diffusion of the pair of substitutional Cu and a vacancy on Al sites along the Σ5 (210)[001] symmetric tilt grain boundary in L12 Al3Sc by RPBE (remark: not checked against measurements) → segregation energy referenced to the identical defect in bulk Al3Sc (negative values favor segregation) -1.29 eV
isomerization of the cyclic adsorbate cyclo[C(CHCH)CHCHCHCH]* to ring-opened CHCHCHCHCCHCH* on Rh(100) by harmonic transition-state theory on r²SCAN+rVV10//rev-vdW-DF2 (remark: the same calculation in rev-vdW-DF2 missed its lab check on barriers) → log10 k_fwd (s⁻¹) at 200 °C 2.4, log10 k_fwd (s⁻¹) at 300 °C 4.3, log10 k_fwd (s⁻¹) at 400 °C 5.6, log10(k_−1/s⁻¹), reverse step, T = 300 °C 7.0